DFT results

## ZnBe2Te3 [Cc]
hybrid DFT (HSE06) results
calculated direct gap E$_g$^dir: 3.11 eV

## (001) As1 Te1 Ti1 surface [Immm], slab: large
DFT (r2SCAN) results
E$_{ad}$ of Cl using r²SCAN: -1.694 eV

## As1 Cd2 Cl2 [P2$_1$/c]
r2SCAN+rVV10 results
crystallographic density D$_x$: 4.83 g/cm³
energy relative to competing phases: 3 meV per atom
crystal binding energy relative to isolated atoms: 2.58 eV/atom

## Br4 Gd1 Na1 [P2/c]
hybrid DFT (HSE06) results
calculated direct gap E$_g$^dir: 5.10 eV

## Cs1 Na16 Rb7 Sb8 Se32 [I$\bar{4}$2m]
HSEsol results
calculated bandgap energy: 2.6 eV

## Pr4 Sn15 Sr1 [P4/mmm], Cl interstitial defect
DFT (r2SCAN) results
remark: with one Sn atom pushed out of its site, with the framework broken
binding energy for single-Cl insertion: 1.44 eV

## Al2 Bi2 Te5 [P$\bar{3}$m1]
rev-vdW-DF2 results
crystallographic density D$_x$: 6.87 g/cm³
energy relative to competing phases: 118 meV per atom
density of states at the Fermi level: 0.44 per eV per atom

## LiZrS2 [R3m]
DFT (r2SCAN) results
net magnetic moment μ: 0.0 μB per atom

## Bi16 Cr1 O56 Sn15 [P$\bar{1}$]
hybrid DFT (HSE06) results
calculated bandgap energy: 2.0 eV

## Nb1 Ni1 [R$\bar{3}$m]
DFT (r2SCAN) results
crystallographic density D$_x$: 8.98 g/cm³
energy relative to competing phases: 11 meV per atom
crystal binding energy relative to isolated atoms: 5.75 eV/atom
density of states at the Fermi level: 0.88 per eV per atom

## C2 Nb1 V2 [R$\bar{3}$m]
DFT (r2SCAN) results
crystallographic density D$_x$: 6.53 g/cm³
energy relative to competing phases: 64 meV per atom
crystal binding energy relative to isolated atoms: 6.77 eV/atom
density of states at the Fermi level: 0.49 per eV per atom

## ZrRhCu2 [I4/mmm], (112) surface
r2SCAN+rVV10 results
specific surface energy: 2.1 J m-2

## Cl4 Hf1 [P2/c]
r2SCAN+rVV10 results
crystallographic density D$_x$: 3.97 g/cm³
energy relative to competing phases: -508 meV per atom
crystal binding energy relative to isolated atoms: 4.56 eV/atom
measured: density = 3.9 g/cm³, cohesive energy = 4.33 eV per atom (heats of formation)

## (010) Cu2 In1 Mg6 surface [Immm]
DFT (r2SCAN) results
work function φ: 3.1 eV

## (101) Lu1 O9 Ta3 surface [P2$_1$/m]
DFT (r2SCAN) results
VBM depth below vacuum: 6.3 eV

## LiSn4Te5 [C2/m]
r2SCAN+rVV10 results
mean atomic volume: 30 Å³/atom

## Li1 Te4 Zr2 [P2/m]
r2SCAN+rVV10 results
heat of formation: -1.1 eV/atom

## Y2BiO2 [I4/mmm]
r2SCAN+rVV10 results
mean atomic volume: 20 Å³/atom

## Ba3 Cl2 In2 O5 [I4/mmm]
r2SCAN+rVV10 results
electron density-of-states effective mass: 0.36 mₑ
DOS effective mass m$_d$* for holes: 2.37 mₑ
smallest vertical gap to the next band up among states near the conduction band edge: 0.97 eV
smallest principal value of the conduction-band effective mass tensor: 0.27 mₑ
heaviest principal electron mass: 0.78 mₑ
energy separation between the CBM and the opposite-spin conduction band edge: 0.00 eV

## (102) As2 Cu1 Tm1 surface [P4/nmm]
DFT (r2SCAN) results
E$_{ad}$ of O using r²SCAN: -1.217 eV
*OOH adsorption energy ΔE from r2SCAN: 1.27 eV
difference in adsorption energy (O minus OOH) at the r2SCAN level: -2.48 eV

## monoclinic Cu$_2$GeS$_3$, Be interstitial defect
r2SCAN, against HSE06's band edges results
donor energy level below the bottom of the conduction band: 0.47 eV
deepest defect energy level (above the VBM or below the CBM, whichever is closer): 0.53 eV

## Cd3 Te4 Zn1 [I$\bar{4}$2m]
derived from a search for surface states (r2SCAN) results
surface-to-bulk band gap ratio (semilocal DFT): 100 %

## Al1 Ba1 In1 Se4 [P4/nbm]
r2SCAN+rVV10 results
heat of formation: -1.4 eV/atom

## Mg1 O5 Pb2 [Cmcm]
DFT (r2SCAN) results
crystallographic density D$_x$: 7.40 g/cm³
energy relative to competing phases: 49 meV per atom
crystal binding energy relative to isolated atoms: 4.10 eV/atom